First-principles data

When the (100) surface of RhGeTe (space group Pbca) (9.5 Å film) is calculated with r2SCAN+D3(BJ), the EA is 4.80 eV.
We ran DFT-PBEsol on the (100) surface of Ag2GeSTe2 (space group Cmc21) (19.5 Å film) and found that its EA is 4.62 eV.
When the (100) surface plane of AlAs5In4 (space group I-4) (9.5 Å film) is calculated with r2SCAN+rVV10, the EA is 3.84 eV.
When an isolated sheet of silicon monosulfide is calculated with SOGGA, the EA is 4.71 eV.
When the (100) surface of In4GaAsSb4 (space group I-4m2) (9.0 Å film) is calculated with DFT-r2SCAN, the EA is 3.97 eV.
When an isolated sheet of Pt3S5Te (space group Cm) (2 layers) is calculated with r2SCAN+D3(BJ) (remark: doubtful), the EA is 4.27 eV.
We ran r2SCAN+D3(BJ)-ATM on the (100) surface of CdSnO3 (space group Pnma) (8.4 Å film) and found that its EA is 5.24 eV.
We ran mTASK on the (111) surface plane of CaF2-type uranium dinitride (18.1 Å film) and found that its EA is 3.95 eV.